Simulation summary

Formula	Case	Theory	Remark	Absolute difference in E$_{vac}$ between the top and bottom surfaces [eV]
isolated slab with 7 metal-atom layers built from bulk antipolar Pbca ZrO$_2$ in the (100) orientation	indexed with a = 10.1 Å, b = 5.3 Å, c = 5.1 Å, no adsorbates	LDA on r2SCAN+rVV10 geometries	not checked against measurements	0.18